Compound, System, Method, Remark, Result
"In-Ga-Zn oxide (amorphous, 1:3:2 metal atomic ratio)", "O atom (of a hydroxyl; neighbours Zn at 2.00 Å (which has 5 O), In at 2.26 Å (4 O); H at 0.965 Å; 0.97 Å from the defect) at interstitial H (charge -1; as a hydroxyl; nearest metals Ga at 2.4 Å, Zn at 2.4 Å, In at 2.7 Å, Ga at 3.0 Å and Ga at 3.0 Å)", LAK ΔSCF on r²SCAN geometries, "a learned potential made the glass; metals trap two of the electrons, and in HSE06 such forms are almost never as stable as charge +1; without the cell's charged background, about 0.2 eV higher per unit of positive charge", O 1s core-level shift (CLS) from the mean O binding energy in the pristine film 0.75 eV
"In-Ga-Zn oxide (amorphous, 2:1:2 metal atomic ratio)", "Zn atom (bonded to 4 O; 2.75 Å from the defect) at an O vacancy (charge +2; the missing O was bonded to 3 In and 1 Zn; nearest metals Zn at 2.0 Å, In at 2.2 Å, In at 2.6 Å, Zn at 2.8 Å and In at 3.2 Å)", LAK on r²SCAN geometries, such values missed their lab check; a learned potential made the glass, ⁶⁷Zn quadrupole coupling constant (C_Q) -26.8 MHz